Simulation summary

reaction Al(CH3CH(CH2)CH3)(N(CH3)2)* → Al(CH3CH(CH2)CH3)* + N(CH3)2* on Al/Sc-terminated Al3Sc(111); RPBE//rev-vdW-DF2; transition-state energy relative to the adsorbed reactant 0.64 eV
OH-covered β-Ga2O3(010) (terminal hydroxyl density 5.8 nm⁻², bridging hydroxyl density 5.8 nm⁻²), surface O atom (bonded to H and Ga, and to Hf of the adsorbate; accepting an H bond from O; 0.7 Å below the adsorbate-free surface's top heavy atom) beside the adsorbed product of the step O-H* + Hf(NMe2)4 → O-Hf(NMe2)3* + HNMe2, adsorbed at an areal density of 0.73/nm²; r2SCAN on r2SCAN+rVV10 geometries (remark: the product may have lower forms); ground-state q_Bader(O) -1.30 e; atoms-in-molecules (AIM) charge on O with the core vacancy present and its charge counted -0.83 e